Simulation summary

PBEsol run on Ir [Fm3̄m], adsorbed atomic N on the (111) surface, vicinal (332) face without reconstruction, 12.5 Å terraces separated by close-packed B ledges (triangular microfacets), one nitrogen atom per 8.1 Å of ledge, N occupying an hcp hollow at the ledge and bonding to 1 ledge and 2 terrace Ir finished: height relative to the unrelaxed step edge = 1.09 Å, lateral distance from the unrelaxed step edge (positive towards the lower terrace) = -1.64 Å, shortest nitrogen-iridium distance = 1.95 Å